DFT results

According to PBEsol, a (100)-oriented surface of CuCeOTe (P4/nmm) (4.0 Å film) has a magnetic moment per atom of 0.25 Bohr magnetons per atom.